Computed values

Formula & System & Theory & Remark & ΔE$_{ads}$ (negative means binding) [eV] \\
\hline
EtSH adsorbed on α-cristobalite SiO2(101) with 2.4 OSiMe3 and 2.4 OH per nm² & 0.61 intact molecules per nm² & r2SCAN+rVV10 & not checked against measurements; one of several forms of this termination & -0.53 \\